Simulation summary

When monoclinic Hf2Mn3Si4 (hafnium manganese silicide) in P21/c is calculated with r2SCAN, the n(Hf 5d) per atom summed over filled states is 3.4, the occupied Hf 5d band center relative to the Fermi level is -2.91 eV, the n(Mn 3d) per atom summed over filled states is 5.9, the occupied Mn 3d band center relative to the Fermi level is -2.52 eV, the n(Si 3p) per atom summed over filled states is 3.0 and the occupied Si 3p band center relative to the Fermi level is -3.96 eV.

We ran r2SCAN+rVV10 on monoclinic RbBeInI4 (rubidium beryllium indium iodide) in P21/m and found that its Bader partial charge averaged over Rb sites is 0.84 e, its Bader partial charge averaged over Be sites is 1.62 e, its Bader partial charge averaged over In sites is 0.67 e and its Bader partial charge averaged over I sites is -0.78 e.

We ran r2SCAN on Y12ZrIn3 in P4/mmm and found that its elastic stiffness constant C11 is 77.2 GPa, its elastic stiffness constant C12 is 32.3 GPa, its elastic stiffness constant C13 is 33.6 GPa, its elastic stiffness constant C33 is 79.5 GPa, its elastic stiffness constant C44 is 34.8 GPa and its elastic stiffness constant C66 is 33.8 GPa.

We ran r2SCAN+U on orthorhombic RbNiScF6 (rubidium nickel scandium fluoride) in Imma and found that its formation energy is -3.36 eV/atom.

We ran r2SCAN on Sc6OsO12 in R-3 and found that its n(Sc 3d) per atom summed over filled states is 1.2, its occupied Sc 3d band center relative to the valence band maximum is -3.58 eV, its n(Os 5d) per atom summed over filled states is 5.0, its occupied Os 5d band center relative to the valence band maximum is -5.20 eV, its n(O 2p) per atom summed over filled states is 4.9 and its occupied O 2p band center relative to the valence band maximum is -3.23 eV.

When rhombohedral Y-Hf-Ni compound Y3HfNi8 in R3m is calculated with r2SCAN, the calculated band-gap energy (incl. SOC) is 0.00 eV.

When hexagonal SrAl2Si2 (strontium aluminum silicide) in P63/mmc is calculated with r2SCAN, the CIE L* is 72, the CIE a* is 0.00, the yellowness (b*) is -6 and the chroma in the CIE L*a*b* colour space is 6.

When orthorhombic SrMg5Si2 (strontium magnesium silicide) in Immm is calculated with r2SCAN, the Bader partial charge averaged over Sr sites is 1.34 e and the Bader partial charge averaged over Si sites is -3.25 e.